gaseous NFCl, name: chlorofluoronitrogen by ωB97X-D3(BJ) → E$_{ZPE}$ 0.139 eV
gaseous CFCl3⁻, doublet, much stretched, anion of: trichlorofluoromethane by ωB97X-D3(BJ) → E$_{ZPE}$ 0.239 eV, lowest harmonic wavenumber ν̃_min 65 1/cm, largest harmonic wavenumber 1091 1/cm
gaseous Al(CH2tBu)Cl2⁺, doublet, cation of: dichloro(neopentyl)aluminium by ωB97X-D3(BJ) → E$_{ZPE}$ 4.126 eV
gaseous ReH3⁻, quartet, anion of: rhenium trihydride by ωB97X-D3(BJ) (remark: the ion may have a lower form) → E$_{ZPE}$ 0.435 eV
gaseous AlH3(NEtMe2)⁺, doublet, cation of: (ethyldimethylamine)trihydridoaluminium (DMEAA) by ωB97X-D3(BJ) → E$_{ZPE}$ 4.664 eV
gaseous SiHClBr2⁺, doublet, cation of: dibromochlorosilane by ωB97X-D3(BJ) → E$_{ZPE}$ 0.353 eV, lowest harmonic wavenumber ν̃_min 121 1/cm, largest harmonic wavenumber 2377 1/cm
gaseous SiCl(NH2)3⁺, doublet, cation of: triaminochlorosilane by ωB97X-D3(BJ) → E$_{ZPE}$ 2.213 eV
gaseous Si(OH)(OEt)3⁺, doublet, cation of: triethoxy(hydroxy)silane by ωB97X-D3(BJ) → E$_{ZPE}$ 6.203 eV
gaseous WO(OH)⁺, triplet, cation of: hydroxooxotungsten by ωB97X-D3(BJ) → E$_{ZPE}$ 0.432 eV
gaseous Pt(OH)2⁻, doublet, anion of: dihydroxoplatinum by ωB97X-D3(BJ) → E$_{ZPE}$ 0.705 eV, lowest harmonic wavenumber ν̃_min 144 1/cm, largest harmonic wavenumber 3830 1/cm
gaseous RuO2I⁺, triplet, cation of: iododioxoruthenium by ωB97X-D3(BJ) (remark: a ground state's spin is unsure) → E$_{ZPE}$ 0.180 eV
gaseous Cu(thd)⁺, doublet, cation of: (2,2,6,6-tetramethyl-3,5-heptanedionato)copper by ωB97X-D3(BJ) → E$_{ZPE}$ 7.745 eV
gaseous IrCl2Br, name: bromodichloroiridium by ωB97X-D3(BJ) → E$_{ZPE}$ 0.089 eV
gaseous WCl3Br2⁺, singlet, cation of: dibromotrichlorotungsten by ωB97X-D3(BJ) → E$_{ZPE}$ 0.174 eV, lowest harmonic wavenumber ν̃_min 42 1/cm, largest harmonic wavenumber 461 1/cm
gaseous TaMeCl3⁻, triplet, anion of: trichloro(methyl)tantalum by ωB97X-D3(BJ) (remark: a ground state's spin is unsure) → E$_{ZPE}$ 1.009 eV, lowest harmonic wavenumber ν̃_min 21 1/cm, largest harmonic wavenumber 3054 1/cm
gaseous NbMe3, name: trimethylniobium by ωB97X-D3(BJ) → E$_{ZPE}$ 2.761 eV
gaseous InCl3(NMe3), name: trichloro(trimethylamine)indium by ωB97X-D3(BJ) → E$_{ZPE}$ 3.482 eV
gaseous Nb(NtBu)(NEt2)3⁻, doublet, anion of: (tert-butylimido)tris(diethylamido)niobium (TBTDEN) by ωB97X-D3(BJ) → E$_{ZPE}$ 14.749 eV
gaseous GeMe3(OAc)⁻, doublet, in loosely held pieces, anion of: (acetato)trimethylgermane by ωB97X-D3(BJ) (remark: the ion is at best metastable) → E$_{ZPE}$ 4.325 eV
gaseous C3F8⁻, doublet, much stretched, anion of: octafluoropropane by ωB97X-D3(BJ) (remark: the ion is at best metastable) → E$_{ZPE}$ 1.015 eV
gaseous RhH(CO)⁺, doublet, cation of: carbonylhydridorhodium by ωB97X-D3(BJ) → E$_{ZPE}$ 0.406 eV
gaseous SnMe3(dmp)⁺, doublet, rearranged, cation of: (3-dimethylaminopropyl)trimethyltin by ωB97X-D3(BJ) → E$_{ZPE}$ 7.566 eV
gaseous Te(SiH3)⁺, triplet, cation of: (silyl)tellurium by ωB97X-D3(BJ) → E$_{ZPE}$ 0.676 eV, lowest harmonic wavenumber ν̃_min 298 1/cm, largest harmonic wavenumber 2327 1/cm
gaseous InMeBr2⁻, doublet, anion of: dibromo(methyl)indium by ωB97X-D3(BJ) → E$_{ZPE}$ 0.986 eV, lowest harmonic wavenumber ν̃_min 56 1/cm, largest harmonic wavenumber 3150 1/cm
gaseous InH3(C2H4), name: (ethylene)trihydridoindium by ωB97X-D3(BJ) → E$_{ZPE}$ 1.949 eV
gaseous Rh(EtCp)2⁺, singlet, cation of: bis(ethylcyclopentadienyl)rhodium by ωB97X-D3(BJ) → E$_{ZPE}$ 7.797 eV
gaseous AsH2(OtBu)⁺, doublet, cation of: (tert-butoxy)arsine by ωB97X-D3(BJ) (remark: the ion is at best metastable) → E$_{ZPE}$ 3.880 eV
gaseous BiMe⁺, doublet, cation of: methylbismuth by ωB97X-D3(BJ) → E$_{ZPE}$ 0.928 eV, lowest harmonic wavenumber ν̃_min 499 1/cm, largest harmonic wavenumber 3158 1/cm
gaseous BaF⁺, singlet, cation of: barium monofluoride by ωB97X-D3(BJ) → E$_{ZPE}$ 0.033 eV, harmonic vibrational frequency 540 1/cm
gaseous InCpMe2⁺, doublet, cation of: (cyclopentadienyl)dimethylindium by ωB97X-D3(BJ) → E$_{ZPE}$ 4.196 eV
gaseous NbI3⁺, doublet, cation of: niobium triiodide by ωB97X-D3(BJ) → E$_{ZPE}$ 0.062 eV
gaseous Cu(O2CH)2, name: bis(formato)copper by ωB97X-D3(BJ) → E$_{ZPE}$ 1.313 eV